DFT results

crystal, symmetry, system, method, remark, result, observed
silver (Ag), I4/mmm, -, PBE, -, mean density of states in a window of roughly ±0.4 eV centred on E_F 0.267 states/eV per atom, -
auricupride (AuCu₃), -, -, PBE, -, ΔH_f -0.04 eV atom⁻¹, formation enthalpy = -26.8 kJ/mol (L12)
SrNi2Ge2, I4/mmm, -, PBE, -, mean atomic volume 18.2 Å^3/atom, -
Sb₄S₃Se₃, Pmn2₁, -, SevenNet-0+D3(BJ) (machine-learned potential), -, G_VRH 9.45 GPa; modulus of elasticity (Hill average) 25.20 GPa; Poisson's ratio (Hill) 0.334, -
InBP₂ (11-20) surface, P3m1, 3.6 Å film, PBEsol, -, mean NN distance 2.029 angstrom; film thickness (nucleus to nucleus) 2.638 angstrom; minimum nearest-neighbour distance 1.870 angstrom, -
In₅AlSb₆, Pm, -, LDA, -, mean nearest-neighbour (NN) distance of indium for a coordination number of 4 2.793 angstrom, -
In₆AlGaTe₈, Amm2, -, r²SCAN, -, mean atomic volume 33.0 Å^3/atom, -
3R-molybdenum disulfide, -, "2D slab, 1 layer", PBE+D3(BJ), -, cleavage energy 0.53 J m⁻², -
HgZn₂SeTe₂, Imm2, -, PBEsol, -, B_0 51 GPa, -
corundum-type In2O3, R-3c, -, SevenNet-l3i5 (machine-learned potential), -, ΔH_f -1.56 eV atom⁻¹, "formation enthalpy = -925.92 kJ/mol (α, 298 K)"
cristobalite-type boron arsenate, I-4, "neutral vacant As site, 30-atom cell", r²SCAN, -, total magnetization of the cell 1 μ_B; largest local spin magnetic moment μ_spin 0.202 μ_B, -
ruthenium (Ru), -, "(111)-cut slab, about 11 Å thick", PBEsol, -, lattice constant a 2.664 angstrom; mean NN distance 2.600 angstrom; vertical height h between the lowest and highest atoms 8.552 angstrom, -
rutile-type ruthenium dioxide, -, -, LDA, -, mean density of states in a window of roughly ±0.4 eV centred on E_F 0.639 states/eV per atom, -
WMoB₄ (11-20) surface, R3m, 7.5 Å film, PBEsol, -, surface energy 3.35 J m⁻², -
TlI, Cmcm, "sheet, 4 layers", LDA, -, VBM depth below vacuum 5.33 eV, TlI (Cmcm): ionisation energy = 5.6 eV (photoelectric emission)
KEuAu2Al2, Cm, "(010) surface, 7.3 Å film", MACE-MPA-0 (machine-learned potential), -, surface energy 0.47 J m⁻², -
TiGaO₃, R3c, -, PBE, -, net magnetic moment μ 0.20 μB/atom, -
In₂GaAlO₆, P-6m2, "neutral Al-on-In antisite defect, 30-atom cell", r2SCAN+rVV10, -, calculated largest gap near E_F 2.058 eV; calculated electronic gap between occupied and empty levels 2.058 eV, -
altaite (lead telluride), -, "neutral vacant Te site, 32-atom cell", r²SCAN, -, average outward displacement of the defect's nearest neighbors -0.148 angstrom; maximum atomic displacement in the host lattice 0.536 angstrom, -
GeSi₃O₈, C2, "B substituting for Si (site 1 of 2), 1 in 6", HSE06@PBE, -, calculated largest gap near E_F 5.497 eV; calculated electronic gap between occupied and empty levels 1.078 eV; total magnetization of the cell 1 μ_B; largest local spin magnetic moment μ_spin 0.159 μ_B, -
InGaAl₂O₆, Cm, -, MACE-MPA-0 (machine-learned potential), -, B_0 152 GPa, -
SnSi₄C₅, R3m, -, GFN1-xTB (tight binding), -, single-crystal elastic constant C13 81.31 GPa; single-crystal elastic constant C33 421.2 GPa; single-crystal elastic constant C44 92.91 GPa, -
Rh3Si2, -, "(0001) film, about 10 Å thick", PBEsol, -, calculated E_g 0.00 eV, -
ditungsten boride (W₂B), I4/mcm, "Mn substituting for W, 1 in 16", PBEsol, -, lattice constant a 5.522 angstrom; c 4.717 angstrom; average bond length at the dopant site (15 nearest neighbors) 2.711 angstrom; relative variation of the volume per atom -1.462 %, -
Si₂GeN₄ (010) surface, P2₁/m, 7.4 Å film, HSE06@PBE, -, EA 4.38 eV, -
La₄N₃H₃ (100) surface, P2/m, 18.0 Å film, PBE, doubtful: it includes the strain energy of another functional's geometry, surface energy 0.70 J m⁻², -
IrPtAl2, P4/mmm, -, PBE, -, lattice constant a 2.898 angstrom; c 6.805 angstrom; mass density 12.82 g/cm³; mean NN distance 2.639 angstrom; minimum nearest-neighbour distance 2.614 angstrom, -
Ge₂CSi₇, Cm, -, PBE, -, mean atomic volume 18.6 Å^3/atom, -
anti-bixbyite beryllium phosphide, -, "Mg substituting for Be, 1 in 24", LDA, -, calculated largest gap near E_F 0.778 eV; calculated electronic gap between occupied and empty levels 0.778 eV, -
rutile germanium dioxide, -, -, HSE06@PBE, -, calculated E_g 3.43 eV, band gap = 4.68 eV (rutile)
Lu4S5O, C2, -, r²SCAN, -, hole effective mass m_h* harmonically averaged over directions 0.994 m0; highest Γ-point phonon frequency of the simulation cell 413.3 cm⁻¹; mixing energy relative to Lu₂S₃ and Lu₂O₃ in the R-3c structure 80.06 meV atom⁻¹, -
CdHgSeTe, R3m, "Cl substituting for Se, 1 in 7", PBEsol, doubtful: it includes the strain energy of another functional's geometry, substitution energy 0.22 eV, -